Rb₂Cd₂OSe₂ in No. 12 / SevenNet-l3i5 (machine-learned potential) / bulk modulus 20 GPa
Y₂CuGa in No. 123 / r2SCAN meta-GGA / resistivity at 300 K 40.5 μΩ cm